Computed values

DFT-LDA gives the (110) surface of TiFe2Ga in Fm-3m (4.1 Å film) an E_vac − EF of 4.47 eV.